formula	case	method	remark	result
amorphous In-Zn mixed oxide with a molar In-to-Zn ratio of 2:1	Zn atom (bonded to 4 O; 3.42 Å from the defect) at interstitial H (charge +1; as a hydroxyl; nearest metals Zn at 2.4 Å, Zn at 2.5 Å, In at 2.6 Å, Zn at 2.6 Å and Zn at 3.0 Å)	r2SCAN	such values missed their lab check; a learned potential made the glass	⁶⁷Zn NQCC (C_Q) -10.6 MHz; EFG tensor asymmetry 0.59
a-In–Ga–Zn–O with cation ratio In:Ga:Zn = 1:3:2	Zn atom (bonded to 4 O; to 5 O without the defect; 3.16 Å from the defect) at an O vacancy with one H 2.5 Å away (charge -1; as H on metal; the missing O was bonded to 2 In, 1 Ga and 1 Zn; the metals nearest to the vacant site are In at 1.8 Å, In at 1.9 Å, Ga at 2.3 Å, Zn at 2.5 Å and Zn at 3.7 Å)	HSE06 on r2SCAN geometries	such values missed their lab check; a learned potential made the glass; metals trap two of the electrons, and in HSE06 such forms are almost never as stable as charge +1; the sign means little, as η is near 1	⁶⁷Zn NQCC (C_Q) -22.1 MHz
a-InGaZnO4 obtained at a quenching rate of 270 K ps⁻¹	Zn atom (bonded to 4 O; to 5 O without the defect; 1.87 Å from the defect) at an O vacancy (charge +2; the missing O was bonded to 1 In, 1 Ga and 1 Zn; nearest metals Zn at 1.9 Å, In at 2.2 Å, Zn at 2.5 Å, Ga at 3.1 Å and Zn at 3.4 Å)	LAK on r2SCAN geometries	such values missed their lab check; a learned potential made the glass; includes a lasting rearrangement of the glass	⁶⁷Zn NQCC (C_Q) 37.3 MHz
amorphous In-Zn oxide (In:Zn = 1:3)	Zn atom (bonded to 4 O; 3.99 Å from the defect) at interstitial H (charge +1; as a hydroxyl; nearest metals Zn at 2.3 Å, Zn at 2.4 Å, Zn at 2.5 Å, Zn at 2.8 Å and In at 3.3 Å)	HSE06 on r2SCAN geometries	such values missed their lab check; a learned potential made the glass; includes a lasting rearrangement of the glass	⁶⁷Zn NQCC (C_Q) 35.3 MHz
amorphous Ga-Zn mixed oxide with a molar Ga-to-Zn ratio of 1:1	Zn atom (bonded to 4 O at 1.89 to 2.03 Å), pristine structure from quench run 3	HSE06 on r2SCAN geometries	such values missed their lab check; a learned potential made the glass; the sign means little, as η is near 1	⁶⁷Zn NQCC (C_Q) -18.4 MHz
amorphous In-Zn oxide (In:Zn = 5:1)	Zn atom (bonded to 4 O at 1.89 to 2.07 Å), defect-free, quenched sample 4	HSE06 on r2SCAN geometries	such values missed their lab check; a learned potential made the glass	⁶⁷Zn NQCC (C_Q) -24.9 MHz
amorphous In-Zn mixed oxide with a molar In-to-Zn ratio of 1:2	Zn atom (bonded to 4 O at 1.95 to 2.02 Å), pristine structure from quench run 5	r2SCAN	such values missed their lab check; a learned potential made the glass	⁶⁷Zn NQCC (C_Q) -11.7 MHz; EFG tensor asymmetry 0.72
amorphous Ga-Zn oxide (Ga:Zn = 1:2)	Zn atom (with a share of the trapped electrons; neighbours O at 1.97, 2.02 and 2.18 Å; nearest metal Zn at 2.45 Å; 1.6 Å from the defect) at an O vacancy with one H 3.9 Å away (charge -1; as H on metal; the missing O was bonded to 1 Ga and 3 Zn; the metals nearest to the vacant site are Zn at 1.5 Å, Zn at 1.6 Å, Zn at 1.8 Å, Zn at 2.0 Å and Zn at 3.3 Å)	r2SCAN	such values missed their lab check; a learned potential made the glass; metals trap two of the electrons, and in HSE06 such forms are almost never as stable as charge +1	⁶⁷Zn NQCC (C_Q) -20.9 MHz; EFG tensor asymmetry 0.78
a-In–Ga–Zn–O with cation ratio In:Ga:Zn = 1:3:6	Zn atom (bonded to 4 O; 3.96 Å from the defect) at an O vacancy holding one H (charge +1; as H on metal; the missing O was bonded to 1 Ga and 2 Zn; nearest metals Zn at 1.8 Å, Ga at 1.8 Å, Ga at 2.8 Å, Zn at 2.9 Å and Zn at 3.4 Å)	r2SCAN	such values missed their lab check; a learned potential made the glass	⁶⁷Zn NQCC (C_Q) 46.5 MHz; EFG tensor asymmetry 0.29
amorphous In-Zn mixed oxide with a molar In-to-Zn ratio of 1:5	Zn atom (bonded to 5 O; to 4 O without the defect; 3.75 Å from the defect) at interstitial H (charge -1; as H on metal; nearest metals Zn at 1.7 Å, Zn at 1.7 Å, Zn at 1.7 Å, Zn at 3.3 Å and Zn at 3.4 Å)	r2SCAN	such values missed their lab check; a learned potential made the glass; usually not the lowest form at this charge	⁶⁷Zn NQCC (C_Q) 18.9 MHz; EFG tensor asymmetry 0.86
amorphous In-Ga-Zn oxide (In:Ga:Zn = 2:3:1)	Zn atom (bonded to 4 O; 2.33 Å from the defect) at interstitial H (charge -1; as a hydroxyl; nearest metals Zn at 2.3 Å, Ga at 2.5 Å, In at 2.7 Å, In at 3.0 Å and Ga at 3.1 Å)	HSE06 on r2SCAN geometries	such values missed their lab check; a learned potential made the glass; it may ionize in a larger cell; metals trap two of the electrons, and in HSE06 such forms are almost never as stable as charge +1; includes a lasting rearrangement of the glass	⁶⁷Zn NQCC (C_Q) 41.6 MHz
a-In–Ga–Zn–O with cation ratio In:Ga:Zn = 1:1:2	Zn atom (bonded to 4 O at 1.98 to 2.18 Å), pristine structure from quench run 8	r2SCAN	such values missed their lab check; a learned potential made the glass	⁶⁷Zn NQCC (C_Q) 18.1 MHz; EFG tensor asymmetry 0.29
amorphous Ga-Zn oxide (Ga:Zn = 1:5)	Zn atom (with a share of the trapped electrons; neighbours O at 2.01, 2.07 and 2.16 Å; nearest metal Zn at 2.44 Å; 1.72 Å from the defect) at an O vacancy (charge 0; the missing O was bonded to 4 Zn; nearest metals Zn at 1.5 Å, Zn at 1.7 Å, Zn at 2.4 Å, Zn at 2.9 Å and Zn at 3.0 Å)	r2SCAN	such values missed their lab check; a learned potential made the glass; includes a lasting rearrangement of the glass	⁶⁷Zn NQCC (C_Q) 16.8 MHz; EFG tensor asymmetry 0.79
a-In–Ga–Zn–O with cation ratio In:Ga:Zn = 5:1:3	Zn atom (bonded to 5 O at 1.98 to 2.15 Å), pristine structure from quench run 5	HSE06 on r2SCAN geometries	such values missed their lab check; a learned potential made the glass	⁶⁷Zn NQCC (C_Q) 22.0 MHz
a-In–Ga–Zn–O with cation ratio In:Ga:Zn = 10:1:1	Zn atom (bonded to 5 O; 3.76 Å from the defect) at an O vacancy holding one H (charge -1; as H on metal; the missing O was bonded to 3 In and 1 Ga; nearest metals In at 1.8 Å, Ga at 1.9 Å, In at 2.4 Å, In at 2.8 Å and In at 3.4 Å)	r2SCAN	such values missed their lab check; a learned potential made the glass; it may ionize in a larger cell; metals trap two of the electrons, and in HSE06 such forms are almost never as stable as charge +1	⁶⁷Zn NQCC (C_Q) 11.8 MHz; EFG tensor asymmetry 0.67
a-In–Ga–Zn–O with cation ratio In:Ga:Zn = 3:2:1	Zn atom (bonded to 4 O; 2.63 Å from the defect) at an O vacancy (charge 0; the missing O was bonded to 1 In, 1 Ga and 1 Zn; nearest metals In at 1.8 Å, Ga at 2.5 Å, Zn at 2.6 Å, Zn at 2.7 Å and In at 3.3 Å)	HSE06 on r2SCAN geometries	such values missed their lab check; a learned potential made the glass; it may ionize in a larger cell	⁶⁷Zn NQCC (C_Q) -21.5 MHz
amorphous In-Zn mixed oxide with a molar In-to-Zn ratio of 1:1	Zn atom (bonded to 4 O; 2.75 Å from the defect) at an O vacancy holding two H (charge +2; as one H on metal and a hydroxyl; the missing O was bonded to 3 In; nearest metals In at 1.9 Å, In at 2.3 Å, In at 2.7 Å, Zn at 3.3 Å and Zn at 3.4 Å)	r2SCAN	such values missed their lab check; a learned potential made the glass; includes a lasting rearrangement of the glass	⁶⁷Zn NQCC (C_Q) 23.8 MHz; EFG tensor asymmetry 0.73
amorphous In-Ga-Zn oxide (In:Ga:Zn = 3:1:2)	Zn atom (neighbours O at 1.91, 1.91 and 2.01 Å; H at 1.70 Å; nearest metal In at 2.97 Å; 1.7 Å from the defect) at interstitial H (charge -1; as H on metal; nearest metals Zn at 1.7 Å, In at 1.9 Å, In at 2.2 Å, In at 2.8 Å and In at 3.2 Å)	r2SCAN	such values missed their lab check; a learned potential made the glass; usually not the lowest form at this charge	⁶⁷Zn NQCC (C_Q) 24.1 MHz; EFG tensor asymmetry 0.65
amorphous Ga-Zn mixed oxide with a molar Ga-to-Zn ratio of 2:1	Zn atom (bonded to 4 O; 3.99 Å from the defect) at interstitial H (charge -1; as H on metal; nearest metals Zn at 1.7 Å, Ga at 1.7 Å, Ga at 3.2 Å, Ga at 3.3 Å and Ga at 3.4 Å)	HSE06 on r2SCAN geometries	such values missed their lab check; a learned potential made the glass; usually not the lowest form at this charge; includes a lasting rearrangement of the glass	⁶⁷Zn NQCC (C_Q) 20.9 MHz
a-In–Ga–Zn–O with cation ratio In:Ga:Zn = 1:4:1	Zn atom (bonded to 4 O at 1.93 to 2.15 Å), pristine structure from quench run 3	HSE06 on r2SCAN geometries	such values missed their lab check; a learned potential made the glass	⁶⁷Zn NQCC (C_Q) 30.2 MHz
a-In–Ga–Zn–O with cation ratio In:Ga:Zn = 2:1:1	Zn atom (bonded to 4 O; 3.34 Å from the defect) at an O vacancy (charge 0; the missing O was bonded to 1 In and 2 Ga; nearest metals Ga at 1.1 Å, Ga at 1.7 Å, In at 2.6 Å, In at 3.0 Å and Zn at 3.3 Å)	LAK on r2SCAN geometries	such values missed their lab check; a learned potential made the glass	⁶⁷Zn NQCC (C_Q) -18.1 MHz
a-In–Ga–Zn–O with cation ratio In:Ga:Zn = 5:1:6	Zn atom (neighbours O at 1.94, 2.00 and 2.01 Å; H at 1.66 Å; nearest metal Zn at 2.95 Å; 1.66 Å from the defect) at interstitial H (charge -1; as H on metal; nearest metals Zn at 1.7 Å, Zn at 1.8 Å, Zn at 2.9 Å, Zn at 2.9 Å and In at 3.1 Å)	HSE06 on r2SCAN geometries	such values missed their lab check; a learned potential made the glass; usually not the lowest form at this charge	⁶⁷Zn NQCC (C_Q) 9.6 MHz; EFG tensor asymmetry 0.44
a-In–Ga–Zn–O with cation ratio In:Ga:Zn = 2:1:3	Zn atom (bonded to 4 O; 3.79 Å from the defect) at an O vacancy (charge +2; the missing O was bonded to 3 In and 1 Zn; nearest metals In at 2.3 Å, In at 2.3 Å, In at 2.4 Å, Zn at 2.8 Å and Zn at 3.3 Å)	LAK on r2SCAN geometries	such values missed their lab check; a learned potential made the glass	⁶⁷Zn NQCC (C_Q) 19.6 MHz
a-In–Ga–Zn–O with cation ratio In:Ga:Zn = 1:1:4	Zn atom (bonded to 3 O; to 4 O without the defect; 1.79 Å from the defect) at an O vacancy holding one H (charge -1; as H on metal; the missing O was bonded to 1 In and 2 Zn; nearest metals Zn at 1.6 Å, Zn at 1.8 Å, In at 1.8 Å, In at 2.8 Å and Zn at 2.8 Å)	LAK on r2SCAN geometries	such values missed their lab check; a learned potential made the glass; metals trap two of the electrons, and in HSE06 such forms are almost never as stable as charge +1	⁶⁷Zn NQCC (C_Q) 15.9 MHz